First-principles data

[r2SCAN+U] VTi2O4 [C2/m]: V/N = 11.2 Å3/atom